monoclinic HfO2, hafnium-site vacancy (V_Hf), charge -3, spin 1/2, about C1 symmetry, nucleus: Hf with 7 O at 2.06 to 2.22 Å, 3.17 Å from the atom with the most spin by PBEsol on HSE06 geometries (remark: this charge is never the stable one; the isotropic part lacks core polarization) => isotropic hyperfine coupling constant of ¹⁷⁷Hf -4.16 MHz, ¹⁷⁷Hf anisotropic hyperfine parameter b (A∥ = a + 2b) -0.14 MHz